With PBE0, we obtain for N on O's site next to interstitial Li in monoclinic HfO2 in P21/c (remark: some electrons of N_O–Li_i(-2) may be the host's own; some electrons of Li_i(-1) may be the host's own) a binding energy (positive if they attract) (N_O(-1) + Li_i(-1) → N_O–Li_i(-2)) of -0.04 eV.
Calculations on a vacancy of Ge next to interstitial H in zinc-blende SiGe in F-43m (an ordered alloy) with DFT-HSE06 (remark: v_Ge–H_i(-1) can rearrange into a lower defect; v_Ge(-1) can rearrange into a lower defect) yield a binding energy (positive if they attract) (Fermi level at mid-gap) of 2.28 eV.
Calculations on a Si-for-Al substitution paired with a Mg-for-Al substitution in sapphire (aluminum(III) oxide) with DFT-HSE06 yield a binding energy (positive if they attract) (Mg_Al(0) + Si_Al(+1) → Mg_Al–Si_Al(+1)) of 0.22 eV, a binding energy (positive if they attract) (Mg_Al(-1) + Si_Al(+1) → Mg_Al–Si_Al(0)) of 0.55 eV and a binding energy (positive if they attract) (Mg_Al(-1) + Si_Al(-1) → Mg_Al–Si_Al(-2)) of -0.07 eV.
Calculations on F at an interstitial site paired with a B-for-Si substitution in quartz (silicon(IV) oxide) in P3221 with PBE0 (remark: B_Si–F_i can rearrange into a lower defect; F_i can rearrange into a lower defect) yield a binding energy (positive if they attract) (B_Si(-1) + F_i(0) → B_Si–F_i(-1)) of 0.64 eV.
Calculations on a Si-for-Zr substitution paired with an Al-for-Zr substitution in monoclinic zirconium(IV) oxide in P21/c with PBE0 (remark: the host may rearrange around Al_Zr–Si_Zr(+1)) yield a binding energy (positive if they attract) (Al_Zr(0) + Si_Zr(+1) → Al_Zr–Si_Zr(+1)) of 0.88 eV.
With DFT-r2SCAN, we obtain for a Ga-vacancy complex in diamond-cubic germanium a binding energy (positive if they attract) (Ga_Ge(-1) + v_Ge(0) → Ga_Ge–v_Ge(-1)) of 0.34 eV, a binding energy (positive if they attract) (Ga_Ge(-1) + v_Ge(-1) → Ga_Ge–v_Ge(-2)) of 0.19 eV and a binding energy (positive if they attract) (Ga_Ge(-1) + v_Ge(-2) → Ga_Ge–v_Ge(-3)) of -0.02 eV.
With DFT-r2SCAN, we obtain for a Sn-for-Ga substitution paired with a Si-for-Ga substitution in beta-gallium sesquioxide in C2/m a binding energy (positive if they attract) (Si_Ga(+1) + Sn_Ga(+1) → Si_Ga–Sn_Ga(+2)) of -0.30 eV.
Calculations on substitutional Zn paired with substitutional B in c-elemental silicon with DFT-HSE06 yield a binding energy (positive if they attract) (Fermi level at the valence band's top) of 0.48 eV, a binding energy (positive if they attract) (Fermi level at mid-gap) of -0.01 eV, a binding energy (positive if they attract) (Fermi level at the conduction band's bottom) of -0.77 eV and a binding energy (positive if they attract) (between neutral defects) of 0.48 eV.
Calculations on a N-for-O substitution paired with an Al-for-Zn substitution in zincite (zinc monoxide) with DFT-HSE06 yield a binding energy (positive if they attract) (Al_Zn(+1) + N_O(0) → Al_Zn–N_O(+1)) of -0.08 eV and a binding energy (positive if they attract) (Al_Zn(+1) + N_O(-1) → Al_Zn–N_O(0)) of 0.70 eV.
Calculations on Al on Zr's site next to Y on Hf's site in HfZrO4 in Pc (an ordered alloy) with DFT-r2SCAN yield a binding energy (positive if they attract) (Al_Zr(0) + Y_Hf(0) → Al_Zr–Y_Hf(0)) of 0.84 eV and a binding energy (positive if they attract) (Al_Zr(-1) + Y_Hf(-1) → Al_Zr–Y_Hf(-2)) of -0.01 eV.
With DFT-r2SCAN, we obtain for N on O's site next to interstitial F in InGaZnO4 in P2/m (an ordered alloy) (remark: N_O–F_i(+1) can rearrange into a lower defect; the host may rearrange around N_O–F_i(+1); N_O–F_i can rearrange into a lower defect; the host may rearrange around N_O(+2); F_i can rearrange into a lower defect) a binding energy (positive if they attract) (N_O(+2) + F_i(-1) → N_O–F_i(+1)) of 2.38 eV.
Calculations on Ge on Y's site next to a vacancy of O in cubic Y2O3 in Ia-3 with DFT-HSE06 yield a binding energy (positive if they attract) (Ge_Y(+1) + v_O(+2) → Ge_Y–v_O(+3)) of 0.62 eV, a binding energy (positive if they attract) (Ge_Y(+1) + v_O(0) → Ge_Y–v_O(+1)) of 2.41 eV and a binding energy (positive if they attract) (Ge_Y(-1) + v_O(0) → Ge_Y–v_O(-1)) of 1.09 eV.
With DFT-HSE06, we obtain for Li on Ga's site next to Zn on Ga's site in wurtzite GaN in P63mc (remark: the host may rearrange around Li_Ga–Zn_Ga(0)) a binding energy (positive if they attract) (between neutral defects) of 0.96 eV.
With DFT-HSE06, we obtain for a Si vacancy paired with a vanadium-for-Si substitution in 4H-carborundum (remark: V_Si–v_Si can rearrange into a lower defect; v_Si can rearrange into a lower defect) a binding energy (positive if they attract) (V_Si(0) + v_Si(-1) → V_Si–v_Si(-1)) of 0.74 eV, a binding energy (positive if they attract) (V_Si(-1) + v_Si(-1) → V_Si–v_Si(-2)) of 0.38 eV and a binding energy (positive if they attract) (V_Si(-1) + v_Si(-2) → V_Si–v_Si(-3)) of 0.13 eV.
Calculations on a N-for-O substitution paired with an Al-for-Ge substitution in rutile germanium(IV) oxide in P42/mnm with DFT-r2SCAN (remark: Al_Ge–N_O(+3) has rearranged away from the named sites; the host may rearrange around N_O(+4)) yield a binding energy (positive if they attract) (Al_Ge(-1) + N_O(+4) → Al_Ge–N_O(+3)) of 2.73 eV.